Computed values

When RuCrSb6 (C2/m, monoclinic) is calculated with r2SCAN+rVV10, the computed band gap is 0.00 eV.
When PuIBr (C2/m, monoclinic) is calculated with HSE06 hybrid DFT, the computed band gap is 0.07 eV.
We ran HSE06 hybrid DFT on ZrSrBr6 (C2/m, monoclinic) and found that its computed band gap is 3.65 eV.
When InAlSe3 (P61) is calculated with HSE06 hybrid DFT, the computed band gap is 2.63 eV.
When PbTe2 (Pa-3, cubic) is calculated with HSE06 hybrid DFT, the computed band gap is 0.65 eV.
We ran r2SCAN meta-GGA on Ga2Pt2PdSr (P-3m1, trigonal) and found that its computed band gap is 0.00 eV.
When fergusonite NbNdO4 is calculated with HSE06 hybrid DFT (remark: 4f levels left out), the computed band gap is 5.29 eV.
We ran HSE06 hybrid DFT on Rb2SiAs2 (Ibam, orthorhombic) and found that its computed band gap is 1.71 eV.
When Fe8V4Y (I4/mmm, tetragonal) is calculated with r2SCAN meta-GGA, the computed band gap is 0.00 eV.
We ran HSE06 hybrid DFT on HfF4 (P4_2/m, tetragonal) and found that its computed band gap is 8.28 eV.
In experiments on RhZrSi (Co2P type, Pnma), the band gap is 0 eV (a metal, no gap). We ran r2SCAN meta-GGA on RhZrSi (P2_1/m, monoclinic) and found that its computed band gap is 0.00 eV.
When CuN4O10 (P2_1/m, monoclinic) is calculated with HSE06 hybrid DFT, the computed band gap is 3.41 eV.